First-principles data

At the harmonic transition-state theory on RPBE//rev-vdW-DF2 level, CH3NH2* dissociation to CH2NH2* + H* at the (10-15) surface of ruthenium shows a 200 °C forward rate constant, log10(k/s⁻¹) of 6.0, a 300 °C forward rate constant, log10(k/s⁻¹) of 7.0, a 400 °C forward rate constant, log10(k/s⁻¹) of 7.7, a 300 °C reverse rate constant per site at unit coverages, log10(k/s⁻¹) of 4.1 and a log10 of the probability of reaction per surface impingement from the gas at 300 °C of -2.3.